Task: estimate the PBEsol ΔSCF on r2SCAN+rVV10 geometries result for an N atom (in C6H18N3Sn; bonded to 2 C and Sn; one of 3 alike) of the adsorbed product of the step Ge-H* + Sn(NMe2)4 → Ge-Sn(NMe2)3* + HNMe2 on H-covered Ge(100)-p(2×1) with all dimers doubly occupied (one H per dimer Ge) (coverage 0.78 × 10¹⁴ cm⁻²) (remark: not checked against measurements; the product may have lower forms).
Answer: XPS chemical shift of N 1s relative to nitrogen bonded to 2 C and Sn in gaseous tetrakis(dimethylamino)tin -1.22 eV

Task: estimate the DFT (r2SCAN) result for a Zn atom (with a share of the trapped electrons; neighbours O at 1.95, 1.98 and 2.13 Å; nearest metal Zn at 2.42 Å; 4.72 Å from the defect) at interstitial H (charge -1; as a hydroxyl; nearest metals Zn at 2.6 Å, Zn at 2.7 Å, Zn at 2.9 Å, Ga at 3.0 Å and In at 3.2 Å) in amorphous indium gallium zinc oxide with an atomic ratio of In:Ga:Zn = 1:3:6 (remark: a learned potential made the glass; it may ionize in a larger cell; metals trap two of the electrons, and in HSE06 such forms are almost never as stable as charge +1).
Answer: ns(defect) − ns(no defect) within the same atom's sphere 0.07

Task: estimate the B2GP-PLYP-D3(BJ)//ωB97X-D3(BJ) result for the gas-phase dissociative ionization e⁻ + Cu(nacnac)(PF3) → Cu(nacnac)⁺ + PF3 + 2 e⁻ (nacnac: N,N'-dimethyl-2,4-pentanediiminato) (remark: not checked against measurements; spin-contaminated).
Answer: Eth (thermochemical, 0 K) 8.31 eV

Task: estimate the RPBE//r2SCAN+rVV10 result for the ligand transfer F* + SiHCl(CH3)2 → Cl* + SiHF(CH3)2, which hands Cl to a top Ga atom (originally bonded to 3 N and 3 F) on GaN(0001), with three F for every four top Ga atoms (1.40 nm² cell) (remark: r2SCAN+rVV10 missed its lab check on barriers; a barrierless path may exist; a higher saddle may lie on the way; the polar slab has an unscreened field).
Answer: activation barrier relative to the adsorbed state 0.90 eV, ΔETS (relative to the separated reactants) 0.70 eV and transition-state energy relative to the adsorbed products 1.10 eV